Crystal  Space group  Case  Functional  Average volume per atom [Å3/atom]
AgBaC2  P4/mmm, tetragonal  -  DFT-PBEsol  18.5
Si5C3  R3m, rhombohedral  -2% strain applied along the [0001] axis  DFT-HSE06  12.2
Zn5Mg2STe6  R3m, rhombohedral  -  PET-OMat-S (machine-learned potential)  29.5
PtPdK4H4  Cmmm, orthorhombic  -  DFT-PBEsol  20.0